{"compound": "film of tetragonal HgI₂(001) on trigonal BaMg₂P₂(101̄1)", "method": "r²SCAN+rVV10 with HSE06 band edges", "valence band lineup (HgI₂ measured from BaMg₂P₂) [eV]": -0.56, "conduction band lineup (HgI₂ measured from BaMg₂P₂) [eV]": -0.55}
{"compound": "film of tetragonal AgGaS₂(110) on monoclinic AsS₂(100)", "method": "r²SCAN+rVV10 with HSE06 band edges", "valence band lineup (AgGaS₂ measured from AsS₂) [eV]": -0.10, "conduction band lineup (AgGaS₂ measured from AsS₂) [eV]": 0.12}